With r2SCAN+rVV10 shifted to the HSE06 gap, we obtain for alpha-PtO2 (#164) an ordinary-ray index of refraction at a wavelength of 589 nm of 3.07 and a refractive index along the c axis at 589 nm of 2.32. With DFT (r2SCAN), we obtain for In4Cu2Ca (#62) a mean Bader basin volume V_Bader of Ca of 14.2 Å^3, a mean Bader basin volume V_Bader of Cu of 18.0 Å^3 and a mean Bader basin volume V_Bader of In of 24.2 Å^3. With DFT (r2SCAN), we obtain for Ba2Sb2O5 (#62) an E(VB) − E(VB−1) of 0.00 eV. Calculations on SrTl2O4 (#62) with DFT (r2SCAN) yield a pressure coefficient of the band gap dE_g/dP of 34.1 meV/GPa, a calculated band gap volume deformation potential of -3.97 eV, a calculated derivative of the smallest direct gap with respect to ln V of -3.97 eV and an incompressibility K of 116 GPa. With hybrid DFT (HSE06), we obtain for SnNiF6 (#148) a calculated energy band gap of 5.41 eV. Calculations on PdRbIO6 (#149) with DFT (r2SCAN) yield a main component Vzz of the EFG tensor at Rb of -7.83 ×10²¹ V/m², an asymmetry parameter of the electric field gradient at Rb of 0.00, an abs(CQ) for Rb of 25.3 MHz, a position of the highest-frequency peak in the rubidium NQR spectrum of 12.6 MHz, a main component Vzz of the EFG tensor at I of 5.66 ×10²¹ V/m² and an asymmetry parameter of the electric field gradient at I of 0.00. Calculations on CrHCl4 (#15) with r2SCAN+U+rVV10 yield a hole effective mass along c of 2.9 m_0 and a hole effective mass perpendicular to the bc plane of 34 m_0. Calculations on Rh2MnAl (Fm-3m) with DFT (r2SCAN) yield a bulk elastic modulus of 198 GPa.